DFT results

Q: What does LAK on r2SCAN geometries give for an O atom (bonded to 3 In; 3.16 Å from the defect) at interstitial H (charge -1; as a hydroxyl; nearest metals In at 2.5 Å, In at 2.7 Å, Zn at 2.8 Å, Zn at 2.8 Å and In at 2.9 Å) in amorphous In-Ga-Zn-O (In:Ga:Zn = 2:1:1) (remark: such values missed their lab check; a learned potential made the glass; the structure isn't a minimum in HSE06; metals trap two of the electrons, and in HSE06 such forms are almost never as stable as charge +1; includes a lasting rearrangement of the glass)?
A: The ¹⁷O QCC (C_Q) is 3.87 MHz.

Q: What does HSE06 on r2SCAN geometries give for a Ga atom (bonded to 4 O; 2.85 Å from the defect) at interstitial H (charge -1; as a hydroxyl; nearest metals In at 2.7 Å, In at 2.8 Å, In at 2.8 Å, Ga at 2.8 Å and Ga at 2.9 Å) in low-density a-InGaZnO₄ model with ρ = 4.75 g·cm⁻³ (remark: such values missed their lab check; a learned potential made the glass; it may ionize in a larger cell; metals trap two of the electrons, and in HSE06 such forms are almost never as stable as charge +1; includes a lasting rearrangement of the glass)?
A: The nuclear quadrupole coupling constant C_Q of ⁷¹Ga is -10.9 MHz.

Task: estimate the r2SCAN on r2SCAN+rVV10 geometries result for a free-standing (110) film of 8 cation layers cut from polar orthorhombic (Pca21) HfO2 (polar axis c, with 1 × (O replaced by NH) on each face per 36 Å² cell) (remark: not checked against measurements).
Answer: surface energy γ (mean of both faces, relative to the crystal and free NH3 and H2O at 0 K) 2.33 J/m^2, energy above the monoclinic bulk (space group P21/c), with NH₃ and H₂O referenced to the free molecules at 0 K 723.9 meV per cation, polymorph energy of the bulk from which the slab was cut, measured from the monoclinic (P21/c) bulk 61.7 meV per cation and energy per O-to-NH exchange on the clean film by reaction with NH₃ and loss of H₂O (products minus reactants) 1.148 eV

Q: What does RPBE//rev-vdW-DF2 give for atomic Cu adsorbed on Al-terminated θ-CuAl2(001) precovered with 15.7 Al per nm² (slab cell with a surface area of 1.46 nm²) (remark: the same calculation in rev-vdW-DF2 missed its lab check on clean surfaces; the surface itself rearranges; an adsorbed state may be short-lived)?
A: The E_f vs. bulk Cu is -0.30 eV and the shift in adsorption energy vs. the clean surface (positive if weaker) is -0.63 eV.

Task: estimate the PBEsol (partly with r2SCAN force constants) + T-matrix and Boltzmann transport result for a lithium dopant on a silicon site (LiSi) in 4H-silicon carbide (polytype 4H, quasicubic silicon site, charge-neutral with 3 unpaired electrons, 1×10^20 defects per cm³) (remark: the same calculation in r2SCAN missed its lab check; leaves out scattering by the defect's spin or reorientation; the change in the bonds probably reaches beyond the atoms calculated; from a small supercell, whose images affect the defect strongly).
Answer: average mass-only phonon-defect scattering rate at 2 THz 0.044 ns⁻¹, average mass-only phonon-defect scattering rate at 3 THz 0.22 ns⁻¹, average mass-only phonon-defect scattering rate at 4 THz 0.67 ns⁻¹, average mass-only phonon-defect scattering rate at 6 THz 3.1 ns⁻¹, average mass-only phonon-defect scattering rate at 8 THz 13 ns⁻¹ and average mass-only phonon-defect scattering rate at 12 THz 74 ns⁻¹

Task: estimate the r2SCAN result for Cu replacing Si at the Σ11 (113)[11̄0] STGB in fluorite-structure CoSi₂ (replacing the most tightly squeezed silicon atom, one solute atom for every 0.94 nm²) (remark: not checked against measurements).
Answer: segregation energy relative to a substitutional site in bulk CoSi₂ (negative = favorable segregation) -1.27 eV

Task: estimate the ωB97M-V//r2SCAN+rVV10 result for the etch step (*N)2(*NH)SiF + COF2(g) → (*N)2SiF2 + *NH(COF) (COF2 breaking the Si-N back bond (to *NH)) on β-phase Si₃N₄(0001) with mixed surface termination, 6.0 NH₂ plus 6.0 NH per nm² (1.50 nm² slab cell) (remark: r2SCAN+rVV10 missed its lab check on barriers).
Answer: activation barrier relative to the adsorbed state 2.59 eV, TS energy relative to separated reactants 2.23 eV, transition-state energy relative to the final state, ETS − EFS 0.54 eV and maximum energy climb along the reaction path, from any state to a later one 2.59 eV

Q: What does transition-state theory on HSE06-D3(BJ)//r2SCAN+rVV10 give for the reaction [CHO2]* + HfCl4 → Cl* + [CHO2]HfCl3 at a full inhibitor layer of HCOOH (bound by HCOOH + OH* → CHO2* + H2O; 4.1 per nm²), less one molecule per cell, on OH-terminated amorphous SiO₂ (4.1 OH nm⁻²) (1.45 nm² supercell, gas pressure 10 Pa) (remark: not checked against measurements; an unconfirmed saddle; one patch of a glass that a learned potential made; the slab has a lower form; with estimated vibrations)?
A: The base-10 logarithm of the per-site net rate in s⁻¹ at 150 °C, assuming no competing reactions is 2.3, the base-10 logarithm of the per-site net rate in s⁻¹ at 250 °C, assuming no competing reactions is 2.0 and the base-10 logarithm of the per-site net rate in s⁻¹ at 350 °C, assuming no competing reactions is 1.6.